At the DFT-r2SCAN level, AgIn (space group C2/m) shows a volume of 21 Å³ per atom.